Calculated properties

We ran r2SCAN on orthorhombic Cu2PtY6 (space group No. 71) and found that its real permittivity ε′ at 633 nm is -3.9 and its imaginary part of the dielectric function at 633 nm is 21.

When hexagonal AsP2Zr3 (space group No. 194) is calculated with r2SCAN, the real permittivity ε′ at 633 nm is -5.3 and the imaginary part of the dielectric function at 633 nm is 12.

When β-terbium is calculated with r2SCAN, the real permittivity ε′ at 633 nm is 0.87 and the imaginary part of the dielectric function at 633 nm is 13.

We ran r2SCAN on tetragonal Ag3Ca2Ga4In (space group No. 115) and found that its real permittivity ε′ at 633 nm is -9.4 and its imaginary part of the dielectric function at 633 nm is 10.

We ran r2SCAN on Mo2Rh3Zn (space group P4/mmm) and found that its real permittivity ε′ at 633 nm is -2.4 and its imaginary part of the dielectric function at 633 nm is 37.

When Ti5CuBi3 (space group P63/mcm) is calculated with r2SCAN, the real permittivity ε′ at 633 nm is 2.8 and the imaginary part of the dielectric function at 633 nm is 18.

We ran r2SCAN on Mg14CuGa (space group P-6m2) and found that its real permittivity ε′ at 633 nm is -35 and its imaginary part of the dielectric function at 633 nm is 14.

We ran r2SCAN on hexagonal BiIn2Pd6 (space group No. 189) and found that its real permittivity ε′ at 633 nm is -5.8 and its imaginary part of the dielectric function at 633 nm is 18.

We ran r2SCAN on rhombohedral BaCu2Ir (space group No. 166) and found that its real permittivity ε′ at 633 nm is 1.4 and its imaginary part of the dielectric function at 633 nm is 17.

We ran r2SCAN on tetragonal B2CLaPd2 (space group No. 139) and found that its real permittivity ε′ at 633 nm is 8.4 and its imaginary part of the dielectric function at 633 nm is 11.

We ran r2SCAN on tetragonal Ga6LaRu (space group No. 123) and found that its real permittivity ε′ at 633 nm is -0.75 and its imaginary part of the dielectric function at 633 nm is 17.

We ran r2SCAN on rhombohedral Ag4Zn (space group No. 166) and found that its real permittivity ε′ at 633 nm is -20 and its imaginary part of the dielectric function at 633 nm is 5.8.

We ran r2SCAN on tetragonal AgCa2Ge4Pd3 (space group No. 115) and found that its real permittivity ε′ at 633 nm is -12 and its imaginary part of the dielectric function at 633 nm is 9.5.

When Ca2CoRu3B4 (space group P-4m2) is calculated with r2SCAN, the real permittivity ε′ at 633 nm is 5.1 and the imaginary part of the dielectric function at 633 nm is 10.

We ran r2SCAN on tetragonal MnNNi2Zn (space group No. 123) and found that its real permittivity ε′ at 633 nm is 1.9 and its imaginary part of the dielectric function at 633 nm is 14.

We ran r2SCAN on Ca3ZrPd4 (space group P4/mmm) and found that its real permittivity ε′ at 633 nm is -9.3 and its imaginary part of the dielectric function at 633 nm is 10.